Computed values

We ran r²SCAN on tetragonal Pb$_4$S$_3$Se$_2$Sn (I4/mmm) ((110) biaxial strain, ε = +3.6%) and found that its strain normal to the (110) plane is -0.678 %.
When trippkeite (As$_2$CuO$_4$) ((110) biaxial strain, ε = -1.5%) is calculated with r2SCAN+D3(BJ), the strain normal to the (110) plane is 0.690 %.
When Nb2Co3Al (P4/mmm) (+1.5% biaxial strain in the (110) plane) is calculated with r²SCAN, the strain normal to the (110) plane is -1.718 %.
When Ir8Ni (I4/mmm) (+2% biaxial strain in the (110) plane) is calculated with r²SCAN, the strain normal to the (110) plane is -1.756 %.
When tetragonal Pt$_8$Sn (I4/mmm) ((110) biaxial strain, ε = +1.6%) is calculated with r²SCAN, the strain normal to the (110) plane is -2.306 %.
We ran HSE on chalcopyrite ZnGeP2 (I-42d) (-1.5% biaxial strain in the (110) plane) and found that its strain normal to the (110) plane is 0.828 %.
When tetragonal O$_7$Ru$_2$Sr$_3$ (I4/mmm) ((110) biaxial strain, ε = -1%) is calculated with r²SCAN, the strain normal to the (110) plane is 0.811 %.
When K3NiO2 (P42/mnm) (-1% biaxial strain in the (110) plane) is calculated with GGA-PBEsol, the strain normal to the (110) plane is 0.470 %.